Computed values

formula	method	remark	result
Ba/InAs(001) Schottky junction	r²SCAN with HSE06 band edges	this method failed a lab check: a barrier's change between two contacts on one III–V crystal; this method failed a lab check: a barrier's change between two nitrides or other such compounds on Si or Ge	Schottky barrier Φn -0.683 eV; Schottky barrier Φp 0.933 eV
film of Ni5Ge3(100) on Mg2Ge(110)	r²SCAN+rVV10 with HSE06 band edges	this method failed a lab check: a barrier's change between two metals on one substrate	Schottky barrier Φn 0.168 eV; Schottky barrier Φp 0.253 eV
Fm-3m Pt(100) on P4/nmm BiOF(001)	r²SCAN+rVV10 with HSE06 band edges	this method failed a lab check: a barrier's change between two metals on one substrate	Schottky barrier Φn 1.67 eV; Schottky barrier Φp 2.53 eV
film of AuSn4(010) on Mg2Ge(110)	r²SCAN+rVV10 with HSE06 band edges	this method failed a lab check: a barrier's change between two metals on one substrate	Schottky barrier Φn 0.162 eV; Schottky barrier Φp 0.259 eV
RuAl(110) on YF3(001) (β-YF3 structure)	r²SCAN+rVV10 with HSE06 band edges	-	Schottky barrier Φn 4.16 eV
film of NbO(110) on Bi2O2Se(103)	r²SCAN+rVV10 with HSE06 band edges	this method failed a lab check: a barrier's change between two metals on one substrate	Schottky barrier Φn -0.962 eV; Schottky barrier Φp 1.91 eV
film of Zr3Te(101) on Ag2SiS3(10-1)	r²SCAN+rVV10 with HSE06 band edges	this method failed a lab check: a barrier's change between two metals on one substrate	Schottky barrier Φn 0.963 eV; Schottky barrier Φp 1.54 eV
film of HfIr3(100) on Cu2MgSiS4(010)	r²SCAN+rVV10 with HSE06 band edges	this method failed a lab check: a barrier's change between two metals on one substrate	Schottky barrier Φn 1.80 eV; Schottky barrier Φp 1.31 eV
Fe(110) deposited on baddeleyite-structured ZrO2(111)	r²SCAN+rVV10 with HSE06 band edges	-	Schottky barrier Φn 1.15 eV
film of Mo5Si3(110) on SiC2N4(110), coincidence cell 2	r²SCAN+rVV10 with HSE06 band edges	this method failed a lab check: a barrier's change between two metals on one substrate	Schottky barrier Φn 3.18 eV; Schottky barrier Φp 2.38 eV
film of PtCoO2(0001) on AlN(11-20)	r²SCAN+rVV10 with HSE06 band edges	this method failed a lab check: a barrier's change between two metals on one substrate	Schottky barrier Φn 3.94 eV; Schottky barrier Φp 1.70 eV
Fm-3m ScSe(100) on Pnnm CaCl2(110)	r²SCAN+rVV10 with HSE06 band edges	this method failed a lab check: a barrier's change between two metals on one substrate	Schottky barrier Φn 1.53 eV; Schottky barrier Φp 5.52 eV
GeSe monolayer/NbS2	r²SCAN+rVV10 with HSE06 band edges	this method failed a lab check: a barrier's change between two contacts, against spectra	Schottky barrier Φn 1.86 eV; Schottky barrier Φp 0.0115 eV
Ag(111) deposited on ZrO2-terminated BaZrO3(001)	r²SCAN+rVV10 with HSE06 band edges	-	Schottky barrier Φn 1.80 eV
Pm-3m RuAl(100) on R-3m KNdTe2(10-14)	r²SCAN+rVV10 with HSE06 band edges	this method failed a lab check: a barrier's change between two metals on one substrate; 4f levels left out	Schottky barrier Φn 0.306 eV; Schottky barrier Φp 1.28 eV
film of cubic TaN(100) on NaHoS2(10-11)	r²SCAN+rVV10 with HSE06 band edges	this method failed a lab check: a barrier's change between two metals on one substrate; 4f levels left out	Schottky barrier Φn 0.617 eV; Schottky barrier Φp 2.49 eV
film of ZrSi2(010) on LaCuO2(01-12)	r²SCAN+rVV10 with HSE06 band edges	this method failed a lab check: a barrier's change between two metals on one substrate	Schottky barrier Φn 1.55 eV; Schottky barrier Φp 2.27 eV
film of TiN(100) on Cu2CdSnTe4(001)	r²SCAN+rVV10 with HSE06 band edges	this method failed a lab check: a barrier's change between two metals on one substrate	Schottky barrier Φn -0.0425 eV; Schottky barrier Φp 0.555 eV
GaN/P0.7In0.3O2.2 interface	r²SCAN with hybrid band edges	a learned potential made the glass; this method failed a lab check: barrier for electrons	conduction band offset (barrier for electrons) 2.30 eV
film of FePt(101) on GaF3(01-12)	r²SCAN+rVV10 with HSE06 band edges	this method failed a lab check: a barrier's change between two metals on one substrate	Schottky barrier Φn 2.34 eV; Schottky barrier Φp 5.42 eV
monolayer ZrSe3 on IrO2(110)	r²SCAN+rVV10 with HSE06 band edges	the sheet didn't stay whole; this method failed a lab check: a barrier's change between two contacts, against spectra	Schottky barrier Φn 0.391 eV; Schottky barrier Φp 0.833 eV
film of HfMo2(110) on ScPtSb(110)	r²SCAN+rVV10 with HSE06 band edges	this method failed a lab check: a barrier's change between two metals on one substrate	Schottky barrier Φn 0.898 eV; Schottky barrier Φp -0.121 eV
film of Au(110) on YScO3(001)	r²SCAN+rVV10 with HSE06 band edges	this method failed a lab check: a barrier's change between two metals on one substrate	Schottky barrier Φn 4.25 eV; Schottky barrier Φp 2.06 eV
film of Pt(100) on Sc2O3(100), coincidence cell 3	r²SCAN+rVV10 with HSE06 band edges	this method failed a lab check: a barrier's change between two metals on one substrate	Schottky barrier Φn 2.69 eV; Schottky barrier Φp 2.99 eV